{"compound": "rhombohedral Mn2AsTe2", "space_group": "R-3m, rhombohedral", "method": "r²SCAN+rVV10", "density of states at the Fermi level with spin-orbit coupling [per eV per atom]": 0.38}
{"compound": "VCo4Pt", "space_group": "P6/mmm", "method": "DFT-r2SCAN", "remark": "metallic, and in good metals electrons carry most of the heat", "K/μ": 2.08, "compressional wave velocity [km/s]": 5.42, "transverse speed of sound [km/s]": 2.93, "mean sound velocity v_m [km/s]": 3.27, "Debye temperature [K]": 425, "amorphous limit of the lattice thermal conductivity [W m⁻¹ K⁻¹]": 1.2}
{"compound": "tetragonal actinium copper antimonide (AcCuSb2)", "space_group": "P4/nmm, tetragonal", "method": "r²SCAN+rVV10", "E_f [eV/atom]": -0.81}
{"compound": "trigonal cesium lanthanum cerium selenide (Cs2LaCeSe4)", "space_group": "P-3m1, trigonal", "method": "r²SCAN+rVV10 shifted to the HSE06 gap", "n_o(589 nm)": 2.16, "index of refraction for c-polarized light (589 nm)": 2.08}